{"formula": "rhombohedral erbium oxyfluoride", "xc": "r2SCAN", "root-mean-square displacement of erbium along the c axis at 298 K [Å]": 0.062, "u_rms of Er perpendicular to c at 298 K [Å]": 0.061, "root-mean-square displacement of oxygen along the c axis at 298 K [Å]": 0.073, "u_rms of O perpendicular to c at 298 K [Å]": 0.070, "root-mean-square displacement of fluorine along the c axis at 298 K [Å]": 0.083, "u_rms of F perpendicular to c at 298 K [Å]": 0.087}
{"formula": "perovskite praseodymium chromite", "xc": "r²SCAN+U", "root mean square displacement (RMSD) of O along the crystallographic a axis at 298 K [Å]": 0.077, "O rms displacement from equilibrium along b, ⟨u_b²⟩^(1/2), at 298 K [Å]": 0.074, "root-mean-square displacement of oxygen along the c axis at 298 K [Å]": 0.073}
{"formula": "BaFe2(SeO3)4", "sg": "P2/c, #13", "xc": "r²SCAN+U", "root mean square displacement (RMSD) of Se along the crystallographic a axis at 298 K [Å]": 0.092, "Se rms displacement from equilibrium along b, ⟨u_b²⟩^(1/2), at 298 K [Å]": 0.092, "root-mean-square displacement of selenium along the c axis at 298 K [Å]": 0.091, "root mean square displacement (RMSD) of O along the crystallographic a axis at 298 K [Å]": 0.119, "O rms displacement from equilibrium along b, ⟨u_b²⟩^(1/2), at 298 K [Å]": 0.105, "root-mean-square displacement of oxygen along the c axis at 298 K [Å]": 0.127}
{"formula": "Mg4FeO5", "sg": "P-1, #2", "xc": "r²SCAN+U", "root mean square displacement (RMSD) of O along the crystallographic a axis at 298 K [Å]": 0.065, "O rms displacement from equilibrium along b, ⟨u_b²⟩^(1/2), at 298 K [Å]": 0.064, "root-mean-square displacement of oxygen along the c axis at 298 K [Å]": 0.066}